YScGaN₃ (P3m1), +2% strain along [112̄0], no Poisson relaxation by PBEsol → average distance from each atom to its closest neighbor 2.235 angstrom, shortest center-to-vertex distance in the Ga coordination polyhedron 2.176 angstrom, distance from Ga to its farthest first-shell neighbor 2.258 angstrom